First-principles data

HSE06 on r2SCAN geometries run on low-density amorphous structure of InGaZnO₄ at 5.24 grams per cubic centimetre, In atom (neighbours O at 2.06, 2.13, 2.13, 2.17 and 2.21 Å; nearest metal Zn at 2.91 Å; 6.48 Å from the defect) at an O vacancy holding one H (charge 0; as H on metal; the missing O was bonded to 1 In, 1 Ga and 1 Zn; nearest metals Zn at 1.9 Å, In at 2.3 Å, Ga at 3.2 Å, In at 3.7 Å and In at 3.8 Å) (remark: a learned potential made the glass; it may ionize in a larger cell; this form is never the stable one in HSE06) finished: s-orbital spin population in the atom's PAW sphere = 0.018 electrons, np↑ − np↓ within the atomic PAW sphere = 0.001 electrons, atomic d spin population ρd within the PAW radius = 0.000 electrons